1. ZnGaAlSe4 (I-4): HSE06 calculated min. direct gap 2.52 eV, calculated fundamental gap including spin–orbit effects 2.39 eV, calculated lowest direct energy gap with spin–orbit effects 2.39 eV
2. NiTiTaO6 (P42nm): r2SCAN+U shifted to the HSE06 gap calculated offset of the absorption onset above the band gap 0.17 eV, absorption threshold for vertical transitions at α = 10 μm⁻¹ 2.37 eV, α at 589 nm (direct transitions only) 0.00 per μm, theoretical maximum power conversion efficiency of a 0.5 μm thick solar cell from direct absorption 16.1 %
3. Mg5Au3Zn (P63/mcm): r²SCAN ⟨q_Bader⟩(Mg) 1.57 e, ⟨q_Bader⟩(Au) -2.49 e, ⟨q_Bader⟩(Zn) -0.36 e
4. Zr(PO4)F (C2/c): r²SCAN splitting of the top two valence bands 0.00 eV
5. LiGa(NH2)4 (P21/c): r2SCAN+rVV10 pressure derivative of the band gap 137 meV/GPa, calculated V(dE_g/dV) -2.52 eV, calculated V(∂E_g^dir/∂V) -2.52 eV, bulk modulus B 18.4 GPa
6. C2H6KNO4S2 (P21/c): r2SCAN+rVV10 3p orbital population per K atom (occupied states) 6.0, K 3p-band center vs. VBM (occupied states) -11.01 eV, 2p orbital population per C atom (occupied states) 3.4, C 2p-band center vs. VBM (occupied states) -4.42 eV, 2p orbital population per O atom (occupied states) 4.9, O 2p-band center vs. VBM (occupied states) -2.74 eV
7. ordered Rb0.5K1.5O3 (R-3c): r²SCAN average volume per atom 19.9 Å3/atom
8. V3Ga2N (P4132): r²SCAN V_zz at the V nucleus 5.29 ×10²¹ V/m², (V_xx − V_yy)/V_zz at the V site 0.59, modulus of the vanadium nuclear quadrupole coupling e²Qq/h 6.65 MHz, max. NQR freq. (V) 1.37 MHz, V_zz at the Ga nucleus -4.11 ×10²¹ V/m², (V_xx − V_yy)/V_zz at the Ga site 0.00
9. Hg3VTe2F6 (C2/m): r2SCAN+U average volume per atom 20.5 Å3/atom
10. K2AuH3 (C2/c): r²SCAN electron effective mass m_n* (density of states) 0.54 m_0, effective DOS N_c (T = 300 K) 9.9e+18 cm^-3, energy separation to the next conduction band 1.68 eV, effective mass (holes) 2.3 m_0, density of states effective mass of holes 4.4 m_0, effective DOS N_v (T = 300 K) 2.3e+20 cm^-3
11. CaLa2Se4 (P2/m): r2SCAN+rVV10 G 25.4 GPa, Young's modulus of elasticity 63.1 GPa, ν 0.24, mass density 4.80 g/cm3, bulk modulus B 40.0 GPa, universal elastic anisotropy (A_U) 0.49
12. CsGe2SbCl8 (P-1): r2SCAN+rVV10 energy above the convex hull 69 meV atom⁻¹, cohesive energy (E_coh) 3.05 eV per atom, mass density 3.06 g/cm3, formation energy with SOC -1.201 eV per atom
13. Sc4Ag3Ga2 (C2/m): r²SCAN D(E_F) 0.66 per eV per atom
14. MnPtAu2 (P4/mmm): r²SCAN Mn-3d N(E_F) per eV per Mn atom 0.096, Pt-5d N(E_F) per eV per Pt atom 0.087, Au-5d N(E_F) per eV per Au atom 0.066
15. Zr2Fe2RhIrAl2 (P-4m2): r²SCAN V_zz at the Al nucleus 0.088 ×10²¹ V/m², (V_xx − V_yy)/V_zz at the Al site 0.78, modulus of the aluminum nuclear quadrupole coupling e²Qq/h 0.311 MHz, max. NQR freq. (Al) 0.085 MHz
16. RbHgAsCl6 (P312): r2SCAN+rVV10 V_zz at the Rb nucleus -2.03 ×10²¹ V/m², (V_xx − V_yy)/V_zz at the Rb site 0.00, modulus of the rubidium nuclear quadrupole coupling e²Qq/h 6.56 MHz, max. NQR freq. (Rb) 3.28 MHz, V_zz at the As nucleus 0.107 ×10²¹ V/m², (V_xx − V_yy)/V_zz at the As site 0.00
17. Pd6Cu5Si (Cmmm): r²SCAN absorptive part ε_2 of the interband dielectric function averaged from 800 to 2500 nm 38
18. MgPd2Cu2 (C2/m): r²SCAN G 41.7 GPa, Young's modulus of elasticity 113 GPa, ν 0.36, mass density 8.69 g/cm3, bulk modulus B 134 GPa, universal elastic anisotropy (A_U) 2.2
19. Cs3Pb2CdCl9 (P-3m1): r2SCAN+rVV10 shifted to the HSE06 gap absorption threshold for vertical transitions at α = 1 μm⁻¹ 3.81 eV, calculated offset of the absorption onset above the band gap 0.21 eV, absorption threshold for vertical transitions at α = 10 μm⁻¹ 3.99 eV, α at 589 nm (direct transitions only) 0.00 per μm, theoretical maximum power conversion efficiency of a 0.5 μm thick solar cell from direct absorption 0.2 %
20. Na3Eu2(BO3)3 (Amm2): r2SCAN shifted to the HSE06 gap long-wavelength limit of the optical refractive index n_∞ 1.75, high-frequency dielectric constant 3.05, index of refraction at 589 nm 1.80, long-wavelength Δn 0.099, birefringence Δn at 589 nm 0.160, Abbe number (ν_d) 14
21. NaSbBr2F4 (P42/m): HSE06 calculated E_g 3.84 eV
22. LaPt2In (Amm2): r²SCAN absorptive part ε_2 of the interband dielectric function averaged from 800 to 2500 nm 29
23. Ba2Cr2OSe2F2 (I4/mmm): r²SCAN largest local spin moment inside an integration sphere 3.03 μB, average spin splitting in the highest 1 eV of occupied states 0.113 eV, mean spin-splitting energy over the first 1 eV of the unoccupied bands 0.38 eV, largest transport spin polarization 10 %, energy difference E_non-AM − E_AM between the most stable non-altermagnetic and altermagnetic orders 0.0 meV per magnetic atom
24. Rb2CeAcS4 (P2/m): r2SCAN+rVV10 Ce-site μ_spin magnitude (incl. SOC) 0.99 μB, total m_s (with SOC) 0.99 μB per formula unit
25. Sc6NbAl3 (P21/m): r²SCAN intraband plasma frequency 1.41 eV, r.m.s. Fermi speed 1.40 ×10⁵ m/s, ρλ 37.4 ×10⁻¹⁶ Ω m², minimum plasma energy ħω_p 1.24 eV, maximum plasma frequency 1.62 eV, resistivity × MFP along the best axis 28.7 ×10⁻¹⁶ Ω m²
26. LaRuSn2 (Cmcm): r²SCAN worst-axis resistivity scaling figure of merit ρ_0 × λ 31.2 ×10⁻¹⁶ Ω m²
27. LaNi4Ga8 (I4/mmm): r²SCAN worst-axis resistivity scaling figure of merit ρ_0 × λ 19.2 ×10⁻¹⁶ Ω m²
28. Sc5P4S (I4/m): r²SCAN Bader volume averaged over Sc sites 10.5 Å^3, Bader volume averaged over P sites 27.0 Å^3, Bader volume averaged over S sites 25.1 Å^3
29. Ba3Ag2Bi4 (C2/m): r2SCAN+rVV10 real permittivity ε′ at 633 nm 8.8, imaginary part of the dielectric function at 633 nm 13
30. Rb2Pa(IO3)6 (R-3): r²SCAN V_zz at the Rb nucleus 3.45 ×10²¹ V/m², (V_xx − V_yy)/V_zz at the Rb site 0.00, modulus of the rubidium nuclear quadrupole coupling e²Qq/h 11.1 MHz, max. NQR freq. (Rb) 5.57 MHz, V_zz at the I nucleus -57.6 ×10²¹ V/m², (V_xx − V_yy)/V_zz at the I site 0.37
31. NiGeP (Pmn21): r²SCAN 3p orbital population per P atom (occupied states) 3.5, centroid of the occupied P 3p PDOS (E_F = 0) -4.14 eV
32. SrCuAs2O7 (P21/c): r2SCAN+U ⟨q_Bader⟩(Sr) 1.71 e, ⟨q_Bader⟩(Cu) 1.28 e, ⟨q_Bader⟩(As) 2.82 e, ⟨q_Bader⟩(O) -1.23 e